Simulation summary

Formula; Space group; System; Functional; Result
Ir; Fm-3m; adsorbed atomic C on the (111) surface, unreconstructed, with the B step (close-packed, with a triangular microfacet), on the vicinal (332) surface with terraces 12.5 Å wide, one C per 8.1 Å of step, with C in the terrace's middle, in an fcc hollow, bonded to 3 Ir of the terrace; GGA-PBEsol; "height h above the ideal (unrelaxed) terrace 1.08 Å; minimum C-Ir distance 1.94 Å"
cubic Cu; Fm3̄m, cubic; foreign Pd atom on the (111) crystal face, unreconstructed vicinal (332), close-packed B-type steps (triangular microfacet), terrace width 11.7 Å, one Pd per 7.6 Å of step length, Pd adatom at an hcp terrace site; GGA-PBEsol; "height h above the ideal (unrelaxed) terrace 1.86 Å; minimum Pd-Cu distance 2.43 Å"
hexagonal Ru; P6₃/mmc, hexagonal; foreign W atom on the (0001) crystal face, B ledge (close-packed, triangular-microfacet riser) in an alternating A/B step train on the (011̄9) vicinal plane, not reconstructed, 10.5 Å mean terrace width, one W for each 8.1 Å of ledge, fcc-hollow tungsten adatom on the terrace; GGA-PBEsol; "height h above the ideal (unrelaxed) terrace 1.68 Å; minimum W-Ru distance 2.33 Å"
cubic RuAl; Pm3̄m, cubic; adsorbed O* on the (110) facet, stepped (5 4 1̄) surface, unreconstructed, step direction [11̄1], 10.9 Å terrace width, O midway across the terrace with 10.3 Å of step per O, bonded to 2 Al and 2 Ru on the terrace; GGA-PBEsol; "height h above the ideal (unrelaxed) terrace 1.01 Å; minimum O-Al distance 1.84 Å"
Rh; Fm-3m; solute Cu on the (111) surface, unreconstructed, with the B step (close-packed, with a triangular microfacet), on the vicinal (332) surface with terraces 12.3 Å wide, one Cu per 8.0 Å of step, with Cu in place of a top-layer Rh atom in the terrace's middle; GGA-PBEsol; "height h above the ideal (unrelaxed) terrace -0.01 Å; minimum Cu-Rh distance 2.65 Å"